Crystal; Space group; Case; Method; Remark; Result
polar orthorhombic Hf0.5Zr0.5O2 with Sn substituting for 6.25% of the cations; -; (001) film, -2% biaxial strain, Hf15Zr15Sn2O64 SQS cell, single domain, axis 1 = long axis, axis 3 ∥ P (fluorite reference); DFT-PBEsol; not checked against measurements; "stiffness matrix element C44 90 GPa; stiffness matrix element C55 96 GPa; stiffness matrix element C66 143 GPa"
amorphous In-Ga-Zn oxide (In:Ga:Zn = 1:1:2); -; "Zn atom (bonded to 4 O; 3.83 Å from the defect) at an O vacancy (charge +2; the missing O was bonded to 2 Ga and 1 Zn; nearest metals Ga at 1.7 Å, Zn at 1.9 Å, Ga at 1.9 Å, Zn at 3.3 Å and In at 3.3 Å)"; DFT-r2SCAN; "such values missed their lab check; a learned potential made the glass; the structure isn't a minimum in HSE06; includes a lasting rearrangement of the glass"; "nuclear quadrupole coupling constant C_Q of ⁶⁷Zn -11.4 MHz; asymmetry parameter η of the electric field gradient tensor 0.59"
InGaZnO4 (amorphous, low density, 5.24 g/cm³); -; "Ga atom (neighbours O at 1.82, 1.83 and 1.86 Å; H at 1.62 Å; nearest metal Ga at 3.06 Å; 1.62 Å from the defect) at an O vacancy holding two H (charge +2; as one H on metal and a hydroxyl; the missing O was bonded to 2 In and 1 Ga; nearest metals Ga at 1.8 Å, In at 2.3 Å, In at 2.4 Å, Ga at 3.2 Å and In at 3.4 Å)"; DFT-r2SCAN; "not checked against measurements; a learned potential made the glass; without the cell's charged background, about 0.2 eV higher per unit of positive charge; with the core hole its sign may differ"; "initial-state Ga 1s core-level binding energy shift relative to the Ga average in the defect-free film 0.57 eV; ΔEB(Ga 1s, initial state) with respect to the same site in the defect-free cell 0.75 eV"
tetragonal Al3Ta; I4/mmm, No. 139; Ta on the Al site, DO22 phase, 4-fold site with -4m2 symmetry; PBEsol + dilute-defect thermodynamics; not checked against measurements; "effective formation energy at 300 °C in the stoichiometric crystal 1.71 eV; Arrhenius formation energy at 300 °C in Al-rich material (0.2 at.% excess Al) 3.44 eV; Arrhenius formation energy at 300 °C in Ta-rich material (0.2 at.% excess Ta) 0.42 eV"
a-Si3N4 surface bearing 4.3 NH2 groups and 4.3 NH groups per nm²; -; reaction AlH3(NMe3) → AlH3* + NMe3 (AlH3(NMe3) = trihydrido(trimethylamine)aluminium), lateral cell area 1.16 nm², under 10 Pa of gas; transition-state theory on rev-vdW-DF2//r2SCAN+rVV10; "not checked against measurements; its edge-sharing tetrahedra may be unusually reactive; one patch of a glass that a learned potential made; the slab has a lower form"; "Ea for desorption of the gaseous product (Arrhenius, 250 °C) 0.39 eV; log10[k_des(product) (s⁻¹)] at 250 °C 12.0"
gaseous InI2; -; name: indium diiodide; B2GP-PLYP-D3(BJ)//ωB97X-D3(BJ); "not checked against measurements; probably a little low, as the bonds to iodine come out too short"; "vertical electron affinity EA_v 2.58 eV; anion vertical detachment energy 3.44 eV"
wet-etch step in which aqueous F⁻ with NH4⁺ cleaves the Si-Si bond of Si(SiH3)F2-SiH3 (cluster model of Si); -; associative alternative to the most favorable pathway found, 1 M etchant as a preformed complex, 3 added explicit waters; PBE0-D3(BJ)/SMD//B3LYP-D4; "this method missed its lab check; rough, as a constrained structure stands in for a saddle"; activation free energy at 25 °C (largest rise from the reactants or any earlier minimum) 69.0 kJ mol⁻¹
Si at the symmetric (10-13)[1-210] tilt GB in Ru (hcp); -; substitutional solute on the Ru site, 1.5 atoms nm⁻²; DFT-r2SCAN; -; "minimum Si-Ru internuclear distance 2.45 Å; net Bader charge of the Si solute atom 0.38 e; GB expansion along the plane normal, referenced to the clean GB -0.02 Å"
hexagonal TaN; P-6m2, No. 187; -; DFT-r2SCAN; not checked against measurements; area-normalized bulk ballistic conductance G_bal/A along [10-10] at room temperature 0.0358 ×10¹⁵ S/m²
hydroxylated alpha-phase Al2O3 (0001) with 15.3 × 10¹⁴ bridging OH groups per cm²; -; "Cl atom (in ClHf; bonded to Hf) of the adsorbed product of the step O-H* + (O)2HfCl2* → (O)3HfCl* + HCl (earlier: HfCl4 binds at O-H and loses Cl as HCl, then the grafted group loses Cl as HCl to another O-H), coverage = 0.73/nm2"; r2SCAN ΔSCF on r2SCAN+rVV10 geometries; "its lab check passed, but had no case like this; the product may have lower forms"; Cl 2p3/2 core-electron binding energy (CEBE) from the adsorbate-free substrate's vacuum level on a scale anchored to one measured line 203.02 eV
gaseous RhF4; -; name: rhodium tetrafluoride; ωB97M-V//ωB97X-D3(BJ); -; electronic energy of the S = 1/2 state relative to the S = 3/2 state 0.51 eV
SiH4 on N(CH3)2-precovered Mo(110) (2.7 N(CH3)2/nm²); -; 1.12 nm² surface supercell; rev-vdW-DF2; "the layer rearranges into a higher form than its reference, and a lower one may exist; an adsorbed state may be short-lived; it may split as it lands"; "shortest Si-Mo distance (adsorbate Si, surface Mo) 2.49 Å; shortest H-Mo distance (adsorbate H, surface Mo) 1.82 Å; max. Si-H bond length (adsorbate) 1.78 Å"